ordered Sn<sub>0.125</sub>Si<sub>0.875</sub> [I-42m, No. 121], at p = 1 GPa; HSE06; calculated energy band gap 1.00 eV
ordered Cs<sub>0.5</sub>K<sub>0.5</sub>O [C2/c, No. 15]; PBEsol; bulk modulus B<sub>0</sub> 28 GPa
ordered TaAs<sub>0.5</sub>P<sub>0.5</sub> [Cm, No. 8]; PBEsol; atomic volume 16.2 Å3/atom
LiAg<sub>2</sub>SO<sub>4</sub>F [P-42m, No. 111]; PBEsol; hole effective mass (harmonic mean over directions) 1.262 m_0; Γ-point frequency of the computational cell's topmost phonon branch 1038 cm-1